Simulation summary

Ti2FeIn [P4/mmm]; r2SCAN meta-GGA; volume: 15.9 Å³ per atom
BPSe4 [I-4]; PET-OMat-S (machine-learned potential); volume: 24.2 Å³ per atom
MnNiSeS3 [Cm]; rev-vdW-DF2; volume: 16.9 Å³ per atom
CuSbS3 [C2/m]; MACE-MPA-0 (machine-learned potential); volume: 27.6 Å³ per atom
FeCo2Ni2 [R-3m]; PET-OMat-S (machine-learned potential); volume: 11.0 Å³ per atom
CdHgZn2Te4 [I-4]; Stillinger-Weber (force field); volume: 31.0 Å³ per atom
Ti4TaN4 [I4/m]; MACE-MPA-0 (machine-learned potential); volume: 10.8 Å³ per atom
CdZn3Se3Te [Imm2]; PET-OMat-S (machine-learned potential); volume: 26.6 Å³ per atom
ordered OsSi0.5Ge0.5 [P21]; DFT (PBEsol); volume: 14.0 Å³ per atom
CaMg2CdSe4 [I4/mmm]; DFT-LDA; volume: 21.5 Å³ per atom
Co2Ni5Pt3Cu6 [P1]; DFT (PBEsol); volume: 11.7 Å³ per atom
Ba4Y4Sb3As [Amm2]; r2SCAN meta-GGA; volume: 35.2 Å³ per atom